Computed values

transition-state theory on RPBE with PBEsol's prefactor predicts that a single Sn adatom at an A step (with a square microfacet) of Pt(111) (remark: the same calculation in r2SCAN+rVV10 missed its lab check on barriers) has a rate constant k(25 °C) per path for terrace hops of 2.2e+09 s⁻¹, a rate constant k(100 °C) per path for terrace hops of 8.4e+09 s⁻¹ and a rate constant k(250 °C) per path for terrace hops of 3.9e+10 s⁻¹.
transition-state theory on r2SCAN+rVV10 with PBEsol's prefactor predicts that a single Ru adatom at the triangular-microfacet B-type step edge of Ru(0001), Ni-substituted at every third edge site (remark: this method missed its lab check on barriers; the program warned about an electronic state; functionals disagree on its spin; the slab's magnetism may be an artefact; the added element's arrangement is assumed) has a rate constant k(25 °C) per path for terrace hops of 350 s⁻¹, a rate constant k(100 °C) per path for terrace hops of 35000 s⁻¹, a rate constant k(250 °C) per path for terrace hops of 6.9e+06 s⁻¹ and a rate constant k(400 °C) per path for terrace hops of 1.3e+08 s⁻¹.